yttrium oxyborate (Y3BO6) (No. 62) | HSE06 | average volume per atom 13 Å³ per atom
Pb16PdZr4Ti11O48 (Fmm2) | r2SCANh | net magnetic moment μ 0.0 μB/atom
Zr19TiSb12N3Te (No. 149) | r2SCAN | heat of formation -1.0 eV/atom
Ni2ZnGa (No. 123) | r2SCAN | average volume per atom 12 Å³ per atom
Ag5Cu2I8 (P-42m) | r2SCAN | modulus of rigidity 6 GPa | E-modulus 16 GPa
Cs2GaAlTi2O8 (P21), interstitial H | derived from HSE06, and from the study of a defect (r2SCAN, against HSE06's band edges) | ΔEf(H⁺) for EF at the donor level of hydrogen 1.87 eV
Li2ZnSiSe4(101) (No. 121), against: water | band alignment (HSE06, as a correction to r2SCAN+rVV10) (remark: about 1.9 eV less on a face of like energy) | E(O₂/H₂O) − EV (HSE06, pH 7) 1.15 eV
barium ferrate (BaFeO4) (No. 62) | HSE06 | heat of formation -1.6 eV/atom
1T-iridium ditelluride(0001) | rev-vdW-DF2 | E_surf 0.4 J m-2
Sr4Ga6O12(O2) (No. 160), (10-10) face | r2SCAN | E_surf 1.1 J m-2
Zr3N2 (R-3c), (01-12) surface | r2SCAN | E_surf 2.0 J m-2
SmPd2Pb(110) (No. 225) | r2SCAN | E_surf 0.9 J m-2
GeSi2O6 (Pbcn) | r2SCAN+rVV10, without spin-orbit coupling, over all directions | electron effective mass 0.44 m_e
SrCu2GeSe4 (No. 121) | the study of doping limits (r2SCAN, against HSE06's band edges) | E_CBM − E_pin for n-type doping 1.20 eV
Ta4V12Ge3C12As3 (Pmm2) | r2SCAN | average volume per atom 12 Å³ per atom
Ta2CSeS (No. 156) | r2SCAN+rVV10 | net magnetic moment μ 0.0 μB/atom